Simulation summary

DFT (PBEsol) gives GaV₄Ge in P4/mmm a C33 of 308.7 GPa, a C44 of 110.2 GPa, a Drude plasma energy ħω_p averaged over directions of 3.093 eV, a ħω_p,ab of 3.461 eV, a Drude plasma frequency for light polarized along c of 2.176 eV and a ⟨ρλ⟩ (orientational average) of 14.52 10⁻¹⁶ Ω m².
DFT (PBEsol) predicts that CdZn5Se3Te3 in P3m1 has a shear modulus (VRH average) of 21.67 GPa, a VRH-averaged elastic modulus E of 57.22 GPa, a C11 of 81.54 GPa, a C12 of 39.89 GPa, a C13 of 32.67 GPa and a C33 of 105.8 GPa.
r²SCAN+rVV10 gives PbSnGa₂Se₂ in Cm (at the lattice parameters of Ga₂SnGeSe₂) (remark: without LO-TO splitting) a maximum zone-center phonon frequency (no LO-TO splitting) of 251 cm-1.
DFT (r2SCAN) predicts that SnCuLa₃Se₇ in P6₃ (ε_biax = +2.4% in the (0001) plane) has a strain-induced change in total energy of 7.191 meV/atom and an average in-plane normal stress (+ tensile, − compressive) of 1.838 GPa.
SevenNet-l3i5 (machine-learned potential) gives In4AlN2P3 in R3m a bulk elastic modulus of 78 GPa.
Measurements on SrO (Fm-3m) find a formation enthalpy of -3.06 eV/atom (298 K). DFT (r2SCAN) gives rock-salt SrO in Fm-3m a formation energy of -3.01 eV atom⁻¹.
DFT (r2SCAN) predicts that Mg₃SSe₂ in Immm has a mean atomic volume of 19.5 Å³ per atom.
PET-OMAD-S (machine-learned potential) gives CsRbV2N4 in F-43m (+2% uniaxial strain along [110], other dimensions held) a frequency of the lowest Γ-point optical mode (negative values denote imaginary frequencies) of 46.30 cm-1.